With HSE06-D3(BJ) on r2SCAN+rVV10 geometries, we obtain for a bilayer of α-In2Se3 (fourfold side up) on α-In2Se3 (fourfold side down) in AbBcA AcBbA stacking (anion sites in capitals, lowest plane first, at a biaxial strain of +4%) (remark: not checked against measurements; sensitive to the layer spacing, which this method didn't relax) an energy relative to AbBcA BaCcB stacking of 196.00 meV per unit cell.